Computed values

When B-doped Si (10^19.85 cm⁻³) grown at 900 °C is calculated with VASP (PBEsol with hybrid band edges), the log10 hole carrier concentration (cm-3) is 19.85, the acceptor level above the valence band maximum is 0.0274 eV, the log₁₀ of the solubility C_sol in cm⁻³ is 19.36 and the chemical-potential supersaturation is 0.232 eV. We ran r2SCAN on Co4Zn3Ge3 (I4/mmm, #139) and found that its ρ_calc is 8.39 g/cm3, its energy above the lowest-energy combination of other phases is 75 meV atom⁻¹, its crystal binding energy relative to isolated atoms is 3.51 eV/atom and its DOS at the Fermi level is 0.27 per eV per atom.